Calculated properties

According to DFT (PBEsol), Li2CN2 [I4/mmm] (+1.8% shear strain between [100] and [001]) has a frequency of the lowest Γ-point optical mode (negative values denote imaginary frequencies) of 284.7 cm^-1 and a κ_lat ⊥ c at room temperature of 16.79 W m⁻¹ K⁻¹.
According to DFT (PBEsol), antifluorite dilithium telluride has a VRH shear modulus G of 18.82 GPa, an isotropic Young's modulus in the Voigt–Reuss–Hill (VRH) scheme of 45.91 GPa, a C11 of 48.18 GPa, a C12 of 16.81 GPa, a C44 of 21.27 GPa and a VRH Poisson's ratio of 0.219.
At the PET-OMAD-S (machine-learned potential) level, CsCl-type RuSi [Pm-3m] shows a compression modulus of 250 GPa.
At the DFT (PBEsol) level, cubic zinc telluride (ZnTe) [#216] ((110) in-plane biaxial strain of -1%) shows a conduction-band effective mass of 0.09 m₀. Experimentally, unstrained ZnTe (cubic, F-43m) has an electron mass of 0.122 m_e.
At the DFT (PBEsol) level, tetragonal As₂Pd₂Sr [#139] shows a volume per atom of 19.4 Å³/atom.
According to DFT (PBEsol), hexagonal NScTi₂ [#194] has a ρ(300 K) of 74.3 micro-ohm cm.
At the DFT-LDA level, cubic BiMgPd [#216] (lattice fixed to that of MgNiBi) shows a density of states within about 0.2 eV of the Fermi energy of 0.350 states/eV per atom and a mean Fermi velocity ⟨v_F⟩ of 9.166 10⁵ m/s.
According to GW (G0W0@PBEsol), orthorhombic boron nitride (BN) [#42] ((010) in-plane biaxial strain of -1%) has a computed electronic band gap of 5.10 eV. As measured, unstrained BN (hexagonal, P63/mmc) has a band gap of 6.4 eV (approximate).